formula; space group; case; theory; remark; result
amorphous ternary oxide containing indium and zinc in a mole ratio of 1 to 5; -; 12 In atoms, defect-free, quenched sample 3; LAK on r2SCAN geometries; "such values missed their lab check, which had only other elements; a learned potential made the glass"; "all-site mean magnitude of C_Q (e²qQ/h) for ¹¹⁵In 185 MHz; mean absolute ¹¹⁵In C_Q of the 6 InO5 sites 204 MHz; mean absolute ¹¹⁵In C_Q of the 6 InO6 sites 166 MHz"
gaseous tfac; -; name: the neutral radical of the trifluoroacetylacetonato ligand; binary-encounter-Bethe (BEB) theory on G0W0 levels//ωB97X-D3(BJ); not checked against measurements; "k_iz (Maxwellian, T_e = 2 eV) 1.3e-16 m³/s; k_iz (Maxwellian, T_e = 3 eV) 1.4e-15 m³/s; k_iz (Maxwellian, T_e = 5 eV) 1.2e-14 m³/s; k_iz (Maxwellian, T_e = 10 eV) 7.9e-14 m³/s"
the aqueous cleavage of the Mo-O bond of MoO2(OH)-OMoO2OH (a cluster model of MoO3) by F⁻; -; 1 further explicit water, etchant at 1 mol/L, a path on which the metal first binds the new group; LC-ωPBE-D3(BJ)/SMD//B3LYP-D4; "this method missed its lab check; the change with temperature is unreliable; the metal has fewer neighbors than in many solids, so may react far more easily than its film; the metal may hold too few waters; with so few waters the barrier may be far off; ωB97M-V's barriers on metals are below measured ones; forms with a further bridge, which can be much lower, were left out"; log10(k_Eyring/s⁻¹) per bond at 80 °C with 1 mol/L etchant 7.5
chromium-doped HfO2 in the polar Pca2_1 phase, Cr on 12.5% of cation sites with compensating V_O on 3.12% of O sites; -; stress-free, one quasi-random Hf28Cr4O62 cell; r2SCAN+rVV10; -; average anion off-centring along the polar direction, relative to the fluorite sites 0.247 Å
rutile TiO2; -; Y_{Ti} defect, charge 0, spin 1/2, about C1 symmetry, nucleus: Ti with 6 O at 1.83 to 2.11 Å, 2.11 Å from the atom with the most spin; r2SCAN on HSE06 geometries; -; local spin population from Voronoi analysis -0.021 electrons
non-crystalline In–Ga–Zn oxide with [In]:[Ga]:[Zn] = 1:3:6; -; "O atom (neighbours Ga at 1.96 Å (which has 4 O), Ga at 1.98 Å (4 O), Zn at 1.98 Å (4 O), Zn at 2.24 Å (4 O); 2.81 Å from the defect) at an O vacancy (charge +2; the missing O was bonded to 2 Ga and 2 Zn; nearest metals Zn at 2.1 Å, Ga at 2.5 Å, Zn at 2.5 Å, Ga at 3.3 Å and Ga at 3.3 Å), 1 eV broadening, energy scale calibrated to ZnO's measured peak"; r2SCAN with a full core hole; "not checked against measurements; a learned potential made the glass; includes a lasting rearrangement of the glass"; "O K-edge XANES peak height (absolute cross section, peak 1 of 3) 1.25 Mb; maximum cross-section σ_max of O K-edge absorption peak 2 of 3 1.05 Mb; absolute height of the 3rd of 3 oxygen K-edge absorption peaks 0.46 Mb"
wurtzite GaN; P63mc; Nb on Ga's site, in its lowest form at each charge; HSE06; not checked against measurements; "(0/1+) defect level above the top of the valence band 3.04 eV; linear pressure coefficient of ε(+1/0) − E_VBM 5 meV/GPa; linear pressure coefficient of E_CBM − ε(+1/0) 33 meV/GPa"
amorphous-phase In2O3; -; O atom (bonded to 3 In at 2.03 to 2.24 Å), defect-free, quenched sample 6; LAK on r2SCAN geometries; "such values missed their lab check; a learned potential made the glass"; ¹⁷O quadrupolar coupling constant C_Q -4.77 MHz
HfN; Fm-3m; freestanding 0.65 nm thick membrane with (111) surface orientation, made, 5 atomic layers, both faces Hf-terminated, 300 K, current along [1-21]; PBEsol on rescaled r2SCAN geometries; not checked against measurements; "ballistic conductance normalised to width 8.15 G₀/nm; ballistic electrical conductance divided by cross-section area 0.975 ×10¹⁵ S/m²; ballistic G/A as a fraction of the bulk value 0.830; ratio of electrical conductivity to that of the bulk for a common constant relaxation time 0.272; majority-spin ballistic conductance fraction G_maj/(G_maj + G_min) 59 %"
amorphous In-Ga-Zn oxide (In:Ga:Zn = 2:1:2); -; random atom, defect-free; LAK ΔSCF on r2SCAN geometries; "not checked against measurements; a learned potential made the glass"; "Zn 2p core-level shift (CLS) averaged over 14 sites and referenced to the mean Zn binding energy in the defect-free film 0.01 eV; lowest Zn 2p core-level shift among 14 sites, relative to the mean Zn 2p binding energy of the defect-free film -0.35 eV; maximum ΔE_B(Zn 2p) over 14 sites, referenced to the mean for Zn in the defect-free film 0.46 eV; Zn 2p binding energy shift scatter (1σ, 14 sites) 0.22 eV; Zn 2p core-level shift (CLS) averaged over the 9 sites with 4 O as bonded neighbours and referenced to the mean Zn binding energy in the defect-free film 0.04 eV; Zn 2p core-level shift (CLS) averaged over the 5 sites with 5 O as bonded neighbours and referenced to the mean Zn binding energy in the defect-free film -0.04 eV"
bare hexagonal La2O3(0001); -; ordered monolayer of the carboxylic acid C19H38O2 (R-COOH → RCOO* + H*, R = octadecyl, H* on a surface anion), 4.99 molecules per nm², 2 per cell; r2SCAN+rVV10 on rev-vdW-DF2 geometries; "not checked against measurements; includes a rearrangement of the surface"; grafting energy per molecule from the vapour onto the ungrafted surface (favourable when negative) -3.19 eV
anatase TiO2 with 1 Dy for Ti and 1 interstitial H in 16 formula units; -; lowest arrangement found, stress-free, space group Pm; r2SCAN+rVV10; "not checked against measurements; 4f levels left out"; "O contribution to the valence band maximum 0.96; Ti contribution to the conduction band minimum 0.97"
3C-SiC crystal (F-43m) with 1.5×10²¹ selenium atoms per cubic centimeter incorporated on 3.12% of its silicon sites; -; periodic array of neutral dopants, at the undoped r2SCAN lattice, site symmetry -43m, no spin-orbit coupling; LAK on r2SCAN geometries; "not checked against measurements; another form is close in energy, and other methods may prefer it; the mass is rough, as the band is strongly mixed"; folding-corrected band slope dE/dk at the Fermi surface relative to the undoped band's 0.76
HfZrO4; Pc; F_{O}–Al_{Zr} center, polar orthorhombic phase, Hf and Zr in alternate (001) planes, charge -2, on the O site with 2 Zr at 2.04 to 2.16 Å and 1 Hf at 2.13 Å; r²SCAN; -; "Bader charge of one O atom 3.6 Å from the defect center -1.33 e; Bader charge of one O atom 3.7 Å from the defect center -1.38 e; Bader charge of one Zr atom 3.8 Å from the defect center 2.66 e; Bader charge of one Zr atom 4.3 Å from the defect center 2.44 e"
IrSi; Pnma; antimony impurity atoms dissolved, rich limits set by the pure elements or spontaneous vacancies, ignoring other compounds; RPBE on r2SCAN geometries; "the same calculation in r2SCAN missed its lab check; this route is in doubt"; "Q (V_Si mechanism, equilibrium, Ir-rich, from the most stable site) 2.87 eV; equilibrium activation energy Q for diffusion via Si vacancies in the Si-rich limit, measured from its lowest-energy site 4.20 eV"
antipolar orthorhombic (Pbca) HfO2 with La on 12.5% of the cation sites and compensating vacancies on 3.12% of the O sites, the dopants filling adjacent cation planes in turn normal to the polar phase's b axis; -; stress-free, Hf28La4O62 cell; r2SCAN+rVV10; -; "effective coordination number (ECN) of La 6.8; mean bond length around La 2.395 Å; effective coordination number (ECN) of Hf 6.6; mean bond length around Hf 2.132 Å; effective coordination number (ECN) of O 3.3; mean bond length around O 2.144 Å"
α-cristobalite SiO2(101) with 4.9 single silanols per nm²; -; "reaction O-Fe(iPr-amd)* + H2O + H2O → O-Fe(OH)* + HiPr-amd + H2O (co-reactant's ligand exchange; following O-H* + Fe(iPr-amd)2 → O-Fe(iPr-amd)* + HiPr-amd; the grafted Fe is bonded to one O and one OH of the surface; iPr-amd = N,N'-diisopropylacetamidinato), 1.63 nm² cell"; ωB97M-V//r2SCAN+rVV10; not checked against measurements; "co-adsorption energy of the two molecules in the initial state, with negative values meaning binding -1.35 eV; E_rxn (separated products vs. separated reactants) 0.81 eV; reaction energy ΔE, separated reactants → separated products, at the most favorable site found 0.44 eV; energy of reaction from isolated reactants to adsorbed products, before any product desorbs -1.38 eV; overall ΔE for desorbing the two volatile by-products 2.19 eV"
fluorinated monoclinic HfO2(-111) surface (18.3 F/nm²); -; C atom (bonded to 3 H and C) of intact adsorbed BuSH, coverage 0.76 per nm²; r2SCAN+rVV10; "the surface is metastable, as it has a lower form; a bond of the surface opens"; "d(C–H) 1.09 Å; d(C–C) 1.52 Å; height along the surface normal, measured from the adsorbate-free slab's topmost heavy atom 2.4 Å"
amorphous In-Zn oxide (In:Zn = 1:2); -; "O atom (of a hydroxyl; neighbours Zn at 1.95 Å (which has 4 O), Zn at 1.99 Å (4 O), Zn at 2.04 Å (4 O); H at 1.030 Å; 1.03 Å from the defect) at interstitial H (charge +1; as a hydroxyl; nearest metals Zn at 2.4 Å, Zn at 2.6 Å, Zn at 2.6 Å, Zn at 2.6 Å and Zn at 2.7 Å)"; r2SCAN with half a core hole; "such values missed their lab check; a learned potential made the glass; the structure isn't a minimum in HSE06"; "O K-edge onset energy relative to that of the same atom in the defect-free cell 1.50 eV; centre-of-gravity shift of the O K-edge absorption spectrum with respect to the same atom in the defect-free cell 1.52 eV"
gas-phase dissociative ionization e⁻ + Mg(SiMe3)Cl → MgCl + SiMe3⁺ + 2 e⁻; -; -; PBE0-D3(BJ)//ωB97X-D3(BJ); not checked against measurements; thermochemical threshold at 0 K 8.55 eV
chromium solute at the Σ9 (114)[1-10] coincidence-site-lattice symmetric tilt boundary in bcc molybdenum; -; substituting for Mo 1.3 Å from the boundary plane, one solute atom per 0.84 nm²; r²SCAN; this method missed its lab check; ΔE_seg (bulk Mo substitutional reference, negative = exothermic segregation) -0.20 eV
gas-phase ligand exchange NbH3Cp2 + Zn(C2H5)2 → NbH2(C2H5)Cp2 + ZnH(C2H5); -; -; r2SCAN-D4//ωB97X-D3(BJ); not checked against measurements; enthalpy barrier at 298 K with respect to the free reactants on the singlet potential energy surface 114.8 kJ mol⁻¹
α-Al2O3; -; Si_{Al}–C_{O} center, charge +1, spin 1, about C1 symmetry, nucleus: O with 4 Al at 1.86 to 1.99 Å, 2.68 Å from the atom with the most spin; r2SCAN on HSE06 geometries; -; "e²qQ/h for ¹⁷O 2.07 MHz; local spin population from Voronoi analysis 0.043 electrons"
non-crystalline In–Ga–Zn oxide with [In]:[Ga]:[Zn] = 3:2:1; -; "H atom (neighbours In at 1.89 Å (which has 4 O), In at 2.15 Å (5 O), In at 2.32 Å (5 O), In at 2.44 Å (5 O); nearest O at 2.56 and 2.60 Å) at an O vacancy holding one H (charge +1; as H on metal; the missing O was bonded to 4 In; nearest metals In at 2.0 Å, In at 2.2 Å, In at 2.2 Å, In at 2.3 Å and Ga at 3.3 Å)"; LAK on r2SCAN geometries; "such values missed their lab check, which had only other elements; a learned potential made the glass"; "²H quadrupolar coupling constant (C_Q) 0.038 MHz; η_Q 0.24"